Computed values

formula & symmetry & system & functional & electron affinity [eV] \\
\hline
strontium monoaluminate(001) surface & No. 5 & Al termination above O, from the bulk band edges & HSE06 & 1.74 \\
BaMoO4 & C2/m & (010) surface, ending in 2 O (out of MoO2) over Mo (out of MoO2) and Ba, from the bulk band edges & HSE06 & 3.16 \\
pyrite-type ruthenium diselenide(100) surface & - & Se termination above Ru, from the bulk band edges & r²SCAN & 4.85 \\
Cs2Ni(NO3)4(01-1) surface & No. 2 & O termination above O and 2 Cs, from the bulk band edges & HSE06 & 1.98 \\
RbPSe6(110) surface & No. 29 & RbSe termination above 2 Se, from the bulk band edges & r²SCAN+rVV10 & 3.27 \\
NiCN2 & P63/mmc & (10-10) surface, ending in CN2 over 2 Ni, from the bulk band edges & r²SCAN & 4.18 \\
Ba2CaTe3 & P-3m1 & (10-10) surface, ending in Te (out of BaTe) over Ba (out of BaTe) and CaTe, from the bulk band edges & HSE06 & 3.90 \\
Sr3CuRhO6 & C2/c & (11-1) surface, ending in Sr over Sr and 2 O, from the bulk band edges & HSE06 & 2.18 \\